Computed values

r2SCAN+rVV10 gives a shorted Zn0.67Mg0.33O thin-film capacitor (wurtzite structure, (0001) orientation) with MoN(0001) electrodes terminated by nitrogen (8 cation planes thick, ordered alloy with zigzag chains of the rarer cation, NiAs-type MoN strained to fit the film, abrupt single-domain model, planes counted from the interface that the polarization points away from) (remark: not checked against measurements; an electrode reconstructed) a cation ⟨q_Bader⟩ in cation layer 1 of 1.46 e, a cation ⟨q_Bader⟩ in cation layer 2 of 1.44 e, a cation ⟨q_Bader⟩ in cation layer 3 of 1.41 e, a cation ⟨q_Bader⟩ in cation layer 4 of 1.41 e, a cation ⟨q_Bader⟩ in cation layer 5 of 1.41 e and a cation ⟨q_Bader⟩ in cation layer 6 of 1.41 e. HSE06 gives a lead dopant on a zinc site (Pb_Zn) in zinc-blende ZnS an emission bandwidth at 300 K for electron capture by a center of charge +1 of 0.39 eV. r2SCAN+rVV10 predicts that zinc blende AlN with Mg on 12.5% of the cation sites and W on 4.17% of the cation sites (stress-free, one quasi-random Al40Mg6W2N48 cell) (remark: not checked against measurements) has a relative energy (wurtzite phase = 0) of 53.3 meV per formula unit. optB88-vdW//rev-vdW-DF2 gives the decomposition of surface-bound SiH3Cl to surface-bound SiH3 and Cl on Si-terminated CoSi2(111) bearing an Cl precoverage of 9.9 per nm² (1.12 nm² cell) (remark: the same calculation in rev-vdW-DF2 missed its lab check on clean surfaces' barriers; the surface itself rearranges; the layer has a lower arrangement that the search missed; the saddle has no imaginary mode on a rigid slab; the layer rearranges into a higher form than its reference, and a lower one may exist; may include a further rebuilding of the surface; DFT didn't follow the whole path) a reaction barrier measured from the adsorbed reactant of 4.02 eV.